Calculated properties

Compound, Symmetry, Theory, Result
ScAsS, #62, "the study of doping limits (r2SCAN, against HSE06's band edges)", EF − EV at the p-type doping limit -0.52 eV; depth of the n-type pinning level below the bottom of the conduction band -0.39 eV
AgZn2AlTe4, I-42m, "the study of doping limits (r2SCAN, against HSE06's band edges)", EF − EV at the p-type doping limit 0.24 eV; depth of the n-type pinning level below the bottom of the conduction band 0.78 eV; lower of the n-type and p-type doping limits 0.24 eV
Ga2GeTe, #122, "the study of doping limits (r2SCAN+rVV10, against HSE06's band edges)", EF − EV at the p-type doping limit -0.17 eV; depth of the n-type pinning level below the bottom of the conduction band 0.40 eV
LaLuSe3, #63, "the study of doping limits (r2SCAN+rVV10, against HSE06's band edges)", EF − EV at the p-type doping limit -0.72 eV; depth of the n-type pinning level below the bottom of the conduction band -1.40 eV
Ca3SnS4, #214, "the study of doping limits (r2SCAN+rVV10, against HSE06's band edges)", EF − EV at the p-type doping limit 0.10 eV; depth of the n-type pinning level below the bottom of the conduction band 1.39 eV
ilmenite sodium bismuthate, #148, "the study of doping limits (r2SCAN+rVV10, against HSE06's band edges)", EF − EV at the p-type doping limit 1.98 eV; depth of the n-type pinning level below the bottom of the conduction band -1.47 eV
rutile-type zirconia, -, "the study of doping limits (r2SCAN, against HSE06's band edges)", EF − EV at the p-type doping limit 1.06 eV
CuAl5TeS7, #164, "the study of doping limits (r2SCAN+rVV10, against HSE06's band edges)", EF − EV at the p-type doping limit 1.06 eV; depth of the n-type pinning level below the bottom of the conduction band 0.27 eV; lower of the n-type and p-type doping limits 0.27 eV
Y4MgS7, C2/m, "the study of doping limits (r2SCAN, against HSE06's band edges)", EF − EV at the p-type doping limit 1.23 eV; depth of the n-type pinning level below the bottom of the conduction band -0.74 eV
CuBS2, #33, "the study of doping limits (r2SCAN, against HSE06's band edges)", EF − EV at the p-type doping limit -0.58 eV; depth of the n-type pinning level below the bottom of the conduction band 1.95 eV
LiCu3Si2O6, #12, "the study of doping limits (r2SCAN, against HSE06's band edges)", EF − EV at the p-type doping limit -0.91 eV; depth of the n-type pinning level below the bottom of the conduction band 1.61 eV
KAc3GeTe3, #214, "the study of doping limits (r2SCAN+rVV10, against HSE06's band edges)", EF − EV at the p-type doping limit 0.74 eV; depth of the n-type pinning level below the bottom of the conduction band -0.85 eV
Mg2Mo3O8, #186, "the study of doping limits (r2SCAN, against HSE06's band edges)", EF − EV at the p-type doping limit 0.49 eV; depth of the n-type pinning level below the bottom of the conduction band -0.36 eV
Li3Al3SiTe4Se4, #3, "the study of doping limits (r2SCAN+rVV10, against HSE06's band edges)", EF − EV at the p-type doping limit 1.00 eV; depth of the n-type pinning level below the bottom of the conduction band 1.34 eV; lower of the n-type and p-type doping limits 1.00 eV
In2SiO5, #15, "the study of doping limits (r2SCAN, against HSE06's band edges)", EF − EV at the p-type doping limit 1.17 eV; depth of the n-type pinning level below the bottom of the conduction band -1.26 eV
rutile germanium dioxide, #136, "the study of doping limits (r2SCAN, against HSE06's band edges)", EF − EV at the p-type doping limit 0.51 eV
Ca12PbO13, I4/m, "the study of doping limits (r2SCAN, against HSE06's band edges)", EF − EV at the p-type doping limit -0.07 eV; depth of the n-type pinning level below the bottom of the conduction band 2.27 eV
Ag3Ga2(AsO4)3, #230, "the study of doping limits (r2SCAN, against HSE06's band edges)", EF − EV at the p-type doping limit 0.38 eV; depth of the n-type pinning level below the bottom of the conduction band 0.61 eV
2H-copper scandium oxide, #194, "the study of doping limits (r2SCAN, against HSE06's band edges)", EF − EV at the p-type doping limit -0.49 eV; depth of the n-type pinning level below the bottom of the conduction band 1.76 eV
KCuIn2O4, #164, "the study of doping limits (r2SCAN, against HSE06's band edges)", EF − EV at the p-type doping limit -0.37 eV; depth of the n-type pinning level below the bottom of the conduction band 1.05 eV
ZnGa2Se4 (zinc gallium selenide), #5, "the study of doping limits (r2SCAN+rVV10, against HSE06's band edges)", EF − EV at the p-type doping limit 0.85 eV; depth of the n-type pinning level below the bottom of the conduction band 0.73 eV; lower of the n-type and p-type doping limits 0.73 eV
ZnSn3O7, P-1, "the study of doping limits (r2SCAN, against HSE06's band edges)", EF − EV at the p-type doping limit 1.81 eV; depth of the n-type pinning level below the bottom of the conduction band -1.04 eV
CsLuO2, P63/mmc, "the study of doping limits (r2SCAN, against HSE06's band edges)", EF − EV at the p-type doping limit 0.32 eV; depth of the n-type pinning level below the bottom of the conduction band 1.27 eV
In5As4P, I-4, "the study of doping limits (r2SCAN, against HSE06's band edges)", EF − EV at the p-type doping limit -0.49 eV; depth of the n-type pinning level below the bottom of the conduction band -1.24 eV